Calculated properties

crystal; space group; system; theory; remark; result
B1 magnesium monoxide; -; Tc incorporated on the Mg sublattice (Tc_Mg), lowest-energy structure taken separately for each charge; r2SCAN; "the supercell may bias an open shell's anisotropy; not checked against measurements"; "lowest eigenvalue of the elastic dipole tensor in charge state +1, with the Fermi level at the VBM (positive for lattice expansion) 2.2 eV; middle eigenvalue of the elastic dipole tensor, charge state +1, E_F at the valence band maximum (positive for lattice expansion) 4.0 eV; largest principal elastic dipole component, q = +1, Fermi level referenced to and set at the VBM (positive sign for lattice dilation) 4.0 eV"
diamond cubic elemental silicon; Fd-3m, #227; Ti at an interstitial site (Ti_i), lowest-energy structure taken separately for each charge; HSE06; -; "lowest eigenvalue of the elastic dipole tensor in charge state +2, with the Fermi level at the VBM (positive for lattice expansion) 6.5 eV; middle eigenvalue of the elastic dipole tensor, charge state +2, E_F at the valence band maximum (positive for lattice expansion) 6.5 eV; largest principal elastic dipole component, q = +2, Fermi level referenced to and set at the VBM (positive sign for lattice dilation) 7.1 eV"
diamond (carbon); -; substitutional Se (Se_C), lowest-energy structure taken separately for each charge; HSE06; -; "lowest eigenvalue of the elastic dipole tensor in charge state +1, with the Fermi level at the VBM (positive for lattice expansion) 22.4 eV; middle eigenvalue of the elastic dipole tensor, charge state +1, E_F at the valence band maximum (positive for lattice expansion) 41.3 eV; largest principal elastic dipole component, q = +1, Fermi level referenced to and set at the VBM (positive sign for lattice dilation) 41.3 eV"
w-aluminium nitride; -; Co incorporated on the Al sublattice (Co_Al), lowest-energy structure taken separately for each charge; HSE06; not checked against measurements; "lowest eigenvalue of the elastic dipole tensor in charge state +1, with the Fermi level at the VBM (positive for lattice expansion) -1.8 eV; middle eigenvalue of the elastic dipole tensor, charge state +1, E_F at the valence band maximum (positive for lattice expansion) -1.8 eV; largest principal elastic dipole component, q = +1, Fermi level referenced to and set at the VBM (positive sign for lattice dilation) 7.1 eV"